Computed values

MACE-MPA-0 (machine-learned potential) predicts that WTiO₄(0 1 0) surface in P2₁2₁2, no. 18 (d_slab = 9.9 Å) has a surface formation energy of 0.96 J m⁻².
HSEsol gives Ti₂NbGe₂(1 0 0) surface in P4/mbm, no. 127 (d_slab = 13.6 Å) a work function Φ of 4.18 eV.